Compound, Case, Method, Pt–F separation for the bond that undergoes scission in the reaction [angstrom], Mayer bond order (MBO) of the Pt–F bond cleaved during the reaction, Si–N separation for the bond that undergoes scission in the reaction [angstrom], Mayer bond order (MBO) of the Si–N bond cleaved during the reaction, Distance between the Pt and N atoms that become bonded in the reaction [angstrom], MBO(Pt–N) for the bond formed during the reaction
the transition state of the gas-phase ligand exchange PtF6 + SiH3N(CH3)2 → Pt(N(CH3)2)F5 + SiH3F, "triplet path, step 2 of 2", ωB97X-D3(BJ), 2.36, 0.13, 4.10, 0.00, 2.44, 0.33